Computed values

Experimentally, PbTe (Fm-3m) has a = 6.46 Å (cubic, 298 K). rock salt lead telluride was studied in DFT-PBE, where its lattice parameter a equals 6.567 Å.
A N_O center (3-fold site) in polar orthorhombic zirconia (1 in 16) was studied in DFT-r2SCAN, where its lattice parameter a equals 5.287 Å, its b-axis length equals 5.084 Å, its lattice constant c equals 5.121 Å, its mean dopant-site bond length (CN = 3) equals 2.172 Å and its volumetric strain based on volume per atom equals 0.694 %.
Within DFT-PBEsol, C substituting for As (site 2 of 4) in Ge3As4 (P31c) (1 in 16) is found to have a lattice parameter a of 10.25 Å, a lattice constant c of 7.335 Å, a mean dopant-site bond length (CN = 3) of 1.924 Å and a volumetric strain based on volume per atom of -1.872 %.
Within DFT-r2SCAN, Sn4SiGe5 (R3m) is found to have a lattice parameter a of 4.246 Å and a lattice constant c of 52.54 Å.
Within DFT-PBE, P substituting for Si in 2H-SiC (P63mc) (12.5% P) is found to have a lattice parameter a of 3.087 Å, a lattice constant c of 5.048 Å, a mean dopant-site bond length (CN = 4) of 1.853 Å and a volumetric strain based on volume per atom of -0.846 %.
A C_N center (site 2 of 3) in trigonal GaAl5N6 (P31m) (5.56% C) was studied in DFT-PBE, where its lattice parameter a equals 5.476 Å, its lattice constant c equals 5.049 Å, its mean dopant-site bond length (CN = 4) equals 1.970 Å and its volumetric strain based on volume per atom equals 0.998 %.
An O_N center (site 4 of 4) in rhombohedral YSc7N8 (R-3m) (4.17% O) was studied in DFT-PBE, where its lattice parameter a equals 3.228 Å, its lattice constant c equals 63.25 Å, its mean dopant-site bond length (CN = 6) equals 2.360 Å and its volumetric strain based on volume per atom equals -0.253 %.
A (100) slab of tin monophosphide (about 12 Å thick) was studied in DFT-PBEsol, where its lattice parameter a equals 3.819 Å, its b-axis length equals 5.915 Å, its mean nearest-neighbour distance equals 2.592 Å and its thickness between the outermost atoms equals 9.395 Å.
Within rev-vdW-DF2, a Bi_Mo center (next to 6 Se) in hexagonal MoSeTe (P-6m2) (1 in 8) is found to have a lattice parameter a of 3.536 Å, a lattice constant c of 13.25 Å, a mean dopant-site bond length (CN = 6) of 2.805 Å and a volumetric strain based on volume per atom of 4.847 %.
A P_Se center (next to 3 Ga) in trigonal In3GaTe2Se2 (P3m1) (1 in 8) was studied in PBE+D3(BJ), where its lattice parameter a equals 4.108 Å, its lattice constant c equals 16.44 Å, its mean dopant-site bond length (CN = 3) equals 2.431 Å and its volumetric strain based on volume per atom equals -2.000 %.
A Ni_Co center (site 4 of 4) in tetragonal TiTa2Co9 (P4/mmm) (5.56% Ni) was studied in DFT-PBEsol, where its lattice parameter a equals 3.575 Å, its lattice constant c equals 10.66 Å, its mean dopant-site bond length (CN = 12) equals 2.504 Å and its volumetric strain based on volume per atom equals 0.106 %.
monoclinic PbGe5 (P21) was studied in DFT-PBEsol, where its lattice parameter a equals 6.047 Å, its b-axis length equals 6.075 Å, its lattice constant c equals 7.390 Å, its density equals 6.978 g/cm^3, its mean nearest-neighbour distance equals 2.536 Å and its conventional unit cell angle β equals 90.62 deg.
Within DFT-PBEsol, W3Ge2Si4 (Fmm2) is found to have a lattice parameter a of 4.578 Å, a b-axis length of 13.73 Å and a lattice constant c of 7.934 Å.
Within DFT-r2SCAN, Mg2Zn3O5 (Imm2) is found to have a lattice parameter a of 3.236 Å, a b-axis length of 16.15 Å and a lattice constant c of 4.525 Å.
Within DFT-r2SCAN, a P_O center (site 1 of 5) in monoclinic In2GeSiO7 (Cm) (1 in 21) is found to have a lattice parameter a of 6.782 Å, a b-axis length of 8.910 Å, a lattice constant c of 4.852 Å, a mean separation between the doped site and its nearest neighbour (NN) of 2.191 Å and a volumetric strain based on volume per atom of 3.966 %.
Within DFT-PBE, Al3AsSb2 (P3m1) is found to have a lattice parameter a of 4.292 Å, a lattice constant c of 10.52 Å, a density of 3.951 g/cm^3, a mean nearest-neighbour distance of 2.589 Å and an avg. distance from As to its 4 NNs of 2.560 Å.
Within DFT-PBE, a Se_P center (next to 2 Al and 2 In) in orthorhombic InGaAlP3 (Imm2) (1 in 15) is found to have a lattice parameter a of 3.996 Å, a b-axis length of 4.018 Å, a lattice constant c of 17.13 Å, a mean dopant-site bond length (CN = 4) of 2.643 Å and a volumetric strain based on volume per atom of 1.511 %.
A Hg_Cd center in cubic Li2CdPb (Fm-3m) (1 in 8) was studied in DFT-r2SCAN, where its lattice parameter a equals 6.789 Å, its mean dopant-site bond length (CN = 8) equals 2.897 Å and its volumetric strain based on volume per atom equals -0.257 %.
A S_N center in trigonal Ga2NP (P3m1) (under -2% of biaxial strain in the (0001) plane, 25% S) was studied in DFT-PBE, where its lattice parameter a equals 3.484 Å, its lattice constant c equals 6.129 Å, its mean dopant-site bond length (CN = 4) equals 2.397 Å and its volumetric strain based on volume per atom equals 2.929 %.
When TaP (NbAs type, I41md) is measured, the density is 10.9 g/cm³. hexagonal tantalum phosphide (P63/mmc) was studied in DFT-PBEsol, where its lattice parameter a equals 3.259 Å, its lattice constant c equals 6.697 Å, its density equals 11.42 g/cm^3, its mean nearest-neighbour distance equals 2.519 Å and its avg. distance from P to its 6 NNs equals 2.519 Å.
A Fe_Co center (site 1 of 4) in trigonal CoPd (P3m1) (6.25% Fe) was studied in DFT-PBEsol, where its lattice parameter a equals 2.646 Å, its lattice constant c equals 16.80 Å, its mean dopant-site bond length (CN = 12) equals 2.627 Å and its volumetric strain based on volume per atom equals 0.178 %.
A C_B center in hexagonal ScCo3B2 (P6/mmm) (25% C) was studied in DFT-PBE, where its lattice parameter a equals 4.885 Å, its lattice constant c equals 2.933 Å, its mean dopant-site bond length (CN = 6) equals 1.988 Å and its volumetric strain based on volume per atom equals -1.230 %.
Experimentally, AlN (2H, P63mc) has a density of 3.26 g/cm³. Within DFT-PBEsol, layered hexagonal AlN (P63/mmc) is found to have a lattice parameter a of 3.302 Å, a lattice constant c of 4.140 Å, a density of 3.483 g/cm^3, a mean nearest-neighbour distance of 1.906 Å and a shortest interatomic distance d_min of 1.906 Å.
A Pb_Li center in rhombohedral lithium chloride (R-3m) (under +1% of biaxial strain in the (111) plane, 1 in 16) was studied in DFT-PBEsol, where its lattice parameter a equals 3.614 Å, its lattice constant c equals 9.323 Å, its mean dopant-site bond length (CN = 6) equals 2.888 Å and its volumetric strain based on volume per atom equals 6.390 %.